Computed values

With r2SCAN on r2SCAN+rVV10 geometries, we obtain for a free-standing (111) film of 6 cation layers cut from polar orthorhombic (Pca21) ZrO2 (polar axis c, 1×2 cell, with 2 × (OH⁻ added on the positive face and H⁺ added on the negative face), doped with 2 Y for Zr and 1 O vacancy per 92 Å² cell, dopants in the outermost cation layer at the polarization's positive face) (remark: not checked against measurements) a doping reaction energy (reactant: bixbyite Y2O3, by-product: monoclinic ZrO2) of -0.938 eV per Y.
Calculations on a free-standing (001) slab of antipolar orthorhombic (Pbca) Hf0.5Zr0.5O2 with 6 cation layers (10.0 × 5.2 × 5.1 Å indexing cell, Hf and Zr planes alternating, bare, 2 Hf replaced by Y with 1 O vacancy per 53 Å², dopants in the central layers) with PBEsol on r2SCAN+rVV10 geometries (remark: not checked against measurements; includes a rearrangement of a face) yield a doping reaction energy (reactant: bixbyite Y2O3, by-product: monoclinic HfO2) of 0.268 eV per Y and an absolute change on doping in the vacuum-level difference between the two faces of 0.45 eV.